Compound & Space group & Theory & Remark & Hole effective mass mh* harmonically averaged over directions [m_e] \\
\hline
Hf3TiS4Se4 & Pm & r2SCAN+rVV10 & - & 0.283 \\
Mg2ZrO4 & C2/m & r2SCAN+rVV10 & - & 0.978 \\
CdKS4SiTl & I222 & MGGAC & doubtful & 1.463 \\
AlInO3 & C2/m & r2SCAN meta-GGA & doubtful & 3.600 \\